HISS + transition-state theory with r2SCAN prefactors predicts that H at an interstitial site in amorphous In-W oxide (In:W = 5:1 at. ratio) (165-atom sample no. 6) (remark: a learned potential made the glass; the activation energy is too high, to judge by measurements on In-Ga-Zn oxides) has a log10 of the defect diffusion coefficient in cm²/s for charge state +1 at 100 °C of -22.8, a log10 of the defect diffusion coefficient in cm²/s for charge state +1 at 200 °C of -18.0, a log10 of the defect diffusion coefficient in cm²/s for charge state +1 at 300 °C of -14.8 and a log10 of the defect diffusion coefficient in cm²/s for charge state +1 at 400 °C of -12.6. r2SCAN+rVV10 predicts that a shorted capacitor of polar (Pca21) ZrO2 (111) between Ru(0001) electrodes (6 cation planes thick, hcp Ru strained to fit the film, abrupt single-domain model, polarization counted from cubic fluorite, with 1/2 O removed for each outermost cation at its top interface) (remark: not checked against measurements; such voltages were far off in lab checks, mostly with the wrong sign) has a built-in potential V_bi (n-type Schottky barrier at the top electrode minus that at the bottom, at D = 0) of -0.25 V. HSE06 ΔSCF on r2SCAN+rVV10 geometries gives a Cl atom (bonded to Al; accepting 2 H bonds from O) of intact adsorbed [AlMe2Cl]2 on α-cristobalite SiO₂(101) with 4.9 Q³ silanols/nm² (coverage 0.61 per nm²) (remark: not checked against measurements; partly dissociated, with a bond stretched by over 18%) a core-level Cl 2p3/2 binding-energy shift (relative to Cl bonded to 2 Al in gaseous [AlMe2Cl]2) of -1.34 eV. r2SCAN+rVV10//rev-vdW-DF2 predicts that the surface reaction Ta(NH₂)F₅(a) → Ta(NH₂)F₄(a) + F(a) on the N termination of ε-TaN(10-11) (remark: the same calculation in rev-vdW-DF2 missed its lab check; a bond is so stretched that an adsorbate may be little more than its pieces) has an E_a from the adsorbed reactant of 0.12 eV. optB88-vdW//rev-vdW-DF2 predicts that (CH₃)₂NNH₂(ads) → N(CH₃)₂(ads) + NH₂(ads) on O-covered Ru(0001), initial O coverage 9.8 atoms nm⁻² (1.02 nm² cell) (remark: the same calculation in rev-vdW-DF2 missed its lab check on clean surfaces' barriers; any barrier to entering the layer is left out) has a TS energy vs. gas-phase reactant of -1.41 eV. r2SCAN meta-GGA gives the (Ti_Si–Hᵢ) defect complex in beta-Si₃N₄ (P6₃/m) (net spin 0 μB at charge -1 and 1 μB at charge -2) (remark: such barriers missed their lab check, and real ones can be far lower) a classical barrier for electron capture at charge state -1 (configuration-coordinate diagram) of 0.01 eV and a Marcus electron-capture barrier, q = -1 of 0.00 eV. r2SCAN on PBEsol geometries predicts that randomly placed interstitial C atoms in CoSi2 (Fm-3m) (2.9 per 100 lattice sites, begun on the site that a learned potential chose) (remark: the interstitials may not be on their most stable site; not fully relaxed) has an approximate Co share of the projected DOS at the Fermi level of 77 %, an approximate Si share of the projected DOS at the Fermi level of 21 % and an approximate C share of the projected DOS at the Fermi level of 1 %. r2SCAN meta-GGA gives an O vacancy near the interface of orthorhombic Hf0.5Zr0.5O2(100) on amorphous SiO2 (1.8 Å into the orthorhombic Hf0.5Zr0.5O2 from interface 1) (remark: one site in one model; shallow levels aren't counted; the defect moves or rebonds away from this site) a stable charge state with the Fermi level at the VBM of orthorhombic Hf₀.₅Zr₀.₅O₂ of 2 e and a most stable charge state for E_F at the conduction band minimum of orthorhombic Hf₀.₅Zr₀.₅O₂ of -2 e. ωB97M-V/C-PCM//B3LYP-D4 gives the silicon nitride wet-etch step in which aqueous HF with HCl breaks the Si-N bond of the model cluster Si(NHSiH₃)(OH)₂-NHSiH₃ (3 further explicit waters, etchant at 1 mol/L, its parts already together, associative path) (remark: this method missed its lab check; ωB97M-V's Si-N barriers are far below those from measured etch rates) a Gibbs free energy of activation ΔG‡ at 25 °C for the greatest climb from the reactants or any previously reached minimum of 27.6 kJ mol⁻¹ and a log10(k_Eyring/s⁻¹) per bond at 25 °C with 1 mol/L pre-associated etchant of 8.0. HISS predicts that H interstitial near the amorphous Al₂O₃/amorphous SiO₂ interface (0.7 Å into the amorphous SiO2 from interface 1, bonded to 1 O at charge +1, bonded to 2 Al at charge -1) (remark: one site in one model; shallow levels aren't counted; its depth differs with its charge) has a preferred charge state for a Fermi level at the valence band top of amorphous Al₂O₃ of 1 e and a most stable charge state when E_F lies at the CBM of a-Al₂O₃ of -1 e. transition-state theory on r2SCAN+rVV10 gives the reaction SnH4(g) + H* → SnH3* + H2(g) (exchange with a surface group; the molecule's Sn atom gives one of its own H atoms to the leaving group, and takes the surface's) at a surface Si atom on H-covered Si(111) (1.15 nm² cell) (remark: not checked against measurements) a log10 of the barrier-crossing rate in s⁻¹ per vacant site from the gas phase at 400 °C and 1 Torr of -9.0, a log10 of the barrier-crossing rate in s⁻¹ per vacant site from the gas phase at 600 °C and 1 Torr of -5.7, a log10 of the barrier-crossing rate in s⁻¹ per vacant site from the gas phase at 800 °C and 1 Torr of -3.6 and a log10 of the barrier-crossing rate in s⁻¹ per vacant site from the gas phase at 1000 °C and 1 Torr of -2.1. RPBE//rev-vdW-DF2 gives Ir(111) precovered with 3.7 N/nm², with cyclo[CCH₂CH₂CHCHCH₂CH₂CH] adsorbed (1.61 nm² cell) (remark: the same calculation in rev-vdW-DF2 missed its lab check on clean surfaces; the clean surface's cell may differ in width) a coverage-induced change in adsorption energy from the clean surface (positive if weaker) of 0.31 eV. r2SCAN molecular dynamics gives a recoiling O atom in HfO₂ (monoclinic baddeleyite structure, axes a < b < c, β = 99°, bonded to 4 Hf, 192-atom cell at 0 K, kicked along [1 0.58 -0.25], 31° from pointing at a bonded neighbour, on a line that passes 1.0 Å from the O atom 2.8 Å ahead, one trajectory after a recoil of 35.7 eV) a primary knock-on atom (PKA) kinetic energy E_k at a simulation time of 27.63 fs of 15.83 eV, a primary knock-on atom (PKA) kinetic energy E_k at a simulation time of 41.5 fs of 5.51 eV, a primary knock-on atom (PKA) kinetic energy E_k at a simulation time of 62.92 fs of 1.20 eV, a primary knock-on atom (PKA) kinetic energy E_k at a simulation time of 93.46 fs of 0.20 eV, a primary knock-on atom (PKA) kinetic energy E_k at a simulation time of 139.31 fs of 0.24 eV and a primary knock-on atom (PKA) kinetic energy E_k at a simulation time of 209.43 fs of 0.52 eV. PBE0-D3(BJ)//ωB97X-D3(BJ) gives the gas-phase dissociative electron attachment e⁻ + LaCp2(SiH3) → LaCp2⁻ + SiH3 (remark: not checked against measurements; a ground state's spin is unsure) a 0 K thermochemical limit for the reaction of 2.06 eV. HSE06 ΔSCF on r2SCAN+rVV10 geometries predicts that a C atom (bonded to 3 H and O) of intact adsorbed MeOH on TiO₂(110) (rutile, fluorinated, 5.2 terminal F nm⁻² + 5.2 bridging F nm⁻²) (coverage 0.87 per nm²) (remark: its lab check passed, but had no case like this; one of several forms of this termination; the surface is metastable, as it has a lower form) has a C 1s core-level binding energy (CLBE, from the surface's pre-adsorption vacuum level, aligned to one measured peak) of 293.02 eV. LC-ωPBE-D3(BJ)/SMD//B3LYP-D4 with no outer waters predicts that the aqueous conversion of [Sb(C2H4NO2)2(OH)(H2O)] (distorted pentagonal pyramidal, singlet, ligand bound by 2 amine N and 2 carboxyl O) to [Sb(C2H4NO2)2(OH)] (seesaw, singlet, ligand bound by 2 amine N and 1 carboxyl O) (balanced by liquid water; ligand, in any protonation state: glycinate) (remark: not checked against measurements) has a ΔG° at 25 °C of -8.1 kJ mol⁻¹.